Simulation summary

We ran r2SCAN on iron diboride [#194] and found that its magnetic moment is 0.00 μB per atom.
We ran r²SCAN+rVV10 on TlBaUSe4 [#107] and found that its formation enthalpy is -1.41 eV per atom.
We ran r²SCAN+rVV10 on Rb2(O2)Br2 [P-3m1] and found that its m* of holes parallel to the (001) plane is 7.4 m₀ and its effective mass of holes in the c direction is 1.4 m₀.
When PbCdI2Br2 [#12] is calculated with r²SCAN+rVV10 shifted to the HSE06 gap, the static refractive index n(0) is 2.23, the electronic dielectric constant is 4.98, the refractive index at 589 nm is 2.35, the long-wavelength birefringence is 0.102, the birefringence at a wavelength of 589 nm is 0.126 and the Abbe value is 14.
We ran r²SCAN shifted to the HSE06 gap on rubidium orthophosphate [#62] and found that its optical absorption edge at 1 μm⁻¹ (direct transitions only) is 6.36 eV, its calculated E_onset − Eg is 0.93 eV, its optical absorption edge at 10 μm⁻¹ (direct transitions only) is 7.01 eV, its α at 589 nm (direct transitions only) is 0.00 per μm and its ideal solar cell efficiency for a 0.5 μm thick absorber with direct absorption only is 0.0 %.
When Sr2Pd4BiSb3 [#115] is calculated with r2SCAN, the 5s-projected electron count per Sb site in the occupied bands is 1.7, the Sb 5s-band center vs. EF (occupied states) is -9.70 eV, the 5p-projected electron count per Sb site in the occupied bands is 3.8 and the Sb 5p-band center vs. EF (occupied states) is -3.18 eV.
When UMn4P2 [P42/mnm] is calculated with r2SCAN, the maximum spin moment within an atomic sphere is 3.19 μ_B, the mean spin splitting ⟨ΔEs⟩ of the filled bands (topmost 1 eV) is 0.037 eV, the average spin splitting in the lowest 1 eV of unoccupied states is 0.043 eV, the max. current spin polarization P_max is 10 % and the altermagnetic stabilisation energy, min E_other − min EAM is 28 meV per magnetic atom.
When C34H42Si4 [#2] is calculated with r²SCAN+rVV10, the hole mass mh at 3 degrees from [1−10] is 3.1 m₀ and the hole eff. mass (27° from bc-plane normal) is 6.2 m₀.
We ran r²SCAN+rVV10 on AuSCl3 [#15] and found that its average Bader volume per Au atom is 24.9 Å3, its average Bader volume per S atom is 25.2 Å3 and its average Bader volume per Cl atom is 28.4 Å3.
We ran r2SCAN on Ba2Zn4In3Sn [P-4m2] and found that its hyperbolic spectral bandwidth Δ(ħω) is 0.00 eV and its average interband contribution to Im(ε) in the 800–2500 nm range is 25.
We ran r²SCAN+U on Li2Ba2PuO6 [#166] and found that its Li–O nearest-neighbor distance is 1.80 Å, its Pu–O nearest-neighbor distance is 2.06 Å and its Ba–O nearest-neighbor distance is 2.85 Å.
We ran r²SCAN with spin–orbit coupling on Na3Ag3ZnF8 [#166] and found that its hole-band spin splitting is 0.00 meV, its spin-splitting coefficient αVB is 0.00 eV Å, its CB spin splitting is 0.00 meV and its SOC-induced spin-splitting parameter α (conduction band) is 0.00 eV Å.
We ran r²SCAN+rVV10 shifted to the HSE06 gap on IrTe6I3 [R-3c] and found that its calculated E_onset − Eg is 0.00 eV, its optical absorption edge at 10 μm⁻¹ (direct transitions only) is 1.61 eV, its α at 589 nm (direct transitions only) is 33 per μm and its ideal solar cell efficiency for a 0.5 μm thick absorber with direct absorption only is 32.9 %.
When ordered CaGa1.5Al2.5 [#115] is calculated with r2SCAN, the imaginary dielectric function ε2 (interband only) at 3 eV is 25 and the imaginary dielectric function ε2 (interband only) at 5 eV is 4.6.
When TaNb5Sn2 [P-4m2] is calculated with r2SCAN, the ρλ along the worst axis is 12.9 ×10⁻¹⁶ Ω m².
We ran r2SCAN on ScRhGa4 [#63] and found that its volume-normalised absorption cross-section of a small spherical particle in water over 400–700 nm is 12 μm²/μm³ and its volume-normalised absorption cross-section of a small spherical particle in water over 700–1350 nm is 4.3 μm²/μm³.